Simulation summary

Within DFT-PBEsol, CuZn2AlSe4 [I-42m] (remark: doubtful) is found to have an εs of 10.4. Within LAK, RhNb₃ [No. 223] is found to have a mean density of states in a window of roughly ±0.2 eV centred on EF of 0.567 states/eV per atom. cubic SnP was studied in DFT (LDA), where its mean atomic volume equals 20.5 Å3/atom. GaPt₂TiSr [No. 119] was studied in DFT-HSE06, where its mean density of states in a window of roughly ±0.2 eV centred on EF equals 0.737 states/eV per atom.